Calculated properties

Calculations on Cl substituting for O (next to 1 Nb) in ZrNbO4F in P2221 (1 in 16) with SevenNet-0 (machine-learned potential) yield an energy of substitution of 1.85 eV.